Simulation summary

Q: What does r2SCAN meta-GGA give for BaCu6As4 (I4/mmm, no. 139)?
A: The Fermi-level density of states is 0.42 per eV per atom.

Task: estimate the r2SCAN meta-GGA result for Pd14CuGe (Amm2).
Answer: Fermi-level density of states 1.15 per eV per atom

Q: What does r2SCAN+rVV10 give for Hg3CdTe4 (P-43m)?
A: The Fermi-level density of states is 0.002 per eV per atom.

Task: estimate the r2SCAN meta-GGA result for Y5Sc4Ir4 (I4/m).
Answer: Fermi-level density of states 1.07 per eV per atom